First-principles data

We ran DFT (r2SCAN) on YAgIn2 (Cmcm) and found that its volume is 23.2 Å³ per atom.

We ran DFT (r2SCAN) on Ba3Nb5O15 (P4/mbm) and found that its volume is 13.8 Å³ per atom.

We ran Boltzmann equation in r²SCAN on yttrium orthoaluminate perovskite and found that its share of the lattice thermal conductivity that is tunnelling between modes at 300 K by the Boltzmann equation in r2SCAN is 5.00 %, its ratio of the best direction's lattice thermal conductivity to the worst's at 300 K by the Boltzmann equation in r2SCAN is 1.26, its lattice thermal conductivity in its worst direction at 300 K by the Boltzmann equation in r2SCAN is 9.74 W/(m K), its mean width of the phonons, as a share of their frequency, at 300 K by the Boltzmann equation in r2SCAN is 1.50 % and its mean lattice thermal conductivity in r2SCAN at 300 K is 11.3 W/(m K). When YAlO3 (Pnma) is measured, the thermal conductivity is 11 W/(m K) (orthorhombic, single crystal, 300 K, undoped).

We ran r²SCAN+rVV10 on Ta12WO33 (C2) and found that its formation energy is -3.05 eV per atom.

When HfMoN (P4/nmm) is calculated with DFT (r2SCAN), the phonon-limited resistivity at 300 K is 15.6 μΩ cm.

When Zn2InPN4 (Pmn2_1) is calculated with hybrid DFT (HSE06), the theoretical least direct gap is 2.85 eV, the density is 6.00 g/cm³ and the energy above competing phases is -4 meV/atom.

When GdV2O4 (Pnma) is calculated with hybrid DFT (HSE06), the theoretical band gap is 1.62 eV.

We ran DFT (r2SCAN) on Fe4CoGa (P4/mmm) and found that its magnetic moment is 2.04 μB per atom.

When CaMo2O4 (Fd-3m) is calculated with Boltzmann equation in r²SCAN+U, the share of the lattice thermal conductivity that is tunnelling between modes at 300 K by the Boltzmann equation in r2SCAN+U is 3.61 % and the mean width of the phonons, as a share of their frequency, at 300 K by the Boltzmann equation in r2SCAN+U is 0.84 %.

When MgHg2ZnTe4 (I-4) is calculated with r²SCAN+rVV10, the bulk modulus is 44 GPa.

When AgInSnS4 (P4122) is calculated with DFT (r2SCAN), the volume is 22.6 Å³ per atom.

We ran r²SCAN+rVV10 on Li2SnSiS4 (I-42m) and found that its density is 3.06 g/cm³, its energy above competing phases is 25 meV/atom and its cohesive energy is 3.99 eV/atom.

When Hf6C5 (C2/m) is calculated with r²SCAN+rVV10, the density is 12.60 g/cm³, the energy above competing phases is -14 meV/atom, the cohesive energy is 8.22 eV/atom and the states at Fermi level is 0.21 per eV per atom.

When GdBiV2O8 (I-4m2) is calculated with HSE06 with independent particles, the Abbe number on HSE06's bands is 24.5, the electronic permittivity by independent particles on HSE06's bands is 4.43 and the absorption coefficient at 193 nm on HSE06's bands is 62.78 per μm.

When Ca2PtZn (Amm2) is calculated with DFT (r2SCAN), the formation energy is -0.70 eV per atom.

When the (111) surface of LiHgVO4 (Cmcm) is calculated with r²SCAN+rVV10, the surface energy is 0.53 J/m².

We ran DFT (PBEsol) on UMn (Fd-3m) and found that its volume is 15.1 Å³ per atom.

We ran r²SCAN+U on KNiAsO4 (R-3) and found that its density is 3.81 g/cm³ and its energy above competing phases is -35 meV/atom.

We ran r²SCAN+rVV10 on LaPdIn (P-62m) and found that its density is 8.37 g/cm³, its energy above competing phases is -48 meV/atom, its cohesive energy is 4.66 eV/atom and its states at Fermi level is 0.91 per eV per atom.

When Ba2PtIn3 (Cm) is calculated with the bands' velocities (r²SCAN, with PBEsol's spin-orbit correction), the plasma energy in r2SCAN, with any correction for spin-orbit coupling is 2.49 eV.

We ran DFT (r2SCAN) on NaGd4S5 (R-3m) and found that its largest atomic moment is 7.04 μB, its magnetisation is 0.00 T, its size of the spin polarisation at Fermi level is 0.00 % and its lead of parallel spins over the best other order is -31 meV per magnetic atom.

We ran DFT (r2SCAN) on a (110) slab of CuBe2GaSe4 (I-4) and found that its surface energy is 0.88 J/m².

We ran AMSET without the carriers' screening of phonons (r²SCAN's bands fitted to HSE06's, with spin-orbit coupling) on ordered Bi2Te1.5S1.5 (R3m) and found that its share of polar phonons in the pure crystal's scattering of electrons at 600 K is 84 %, its peak power factor with electrons at 600 K by AMSET along the best axis is 3.6 μW/(cm K²), its conductivity with 10¹⁹ electrons per cm³ at 600 K by AMSET is 76 S/cm and its mobility with 10¹⁹ electrons per cm³ at 600 K by AMSET is 20 cm²/(V s).

When Sc2Ti6O (P-3m1) is calculated with DFT (r2SCAN), the magnetic moment is 0.00 μB per atom.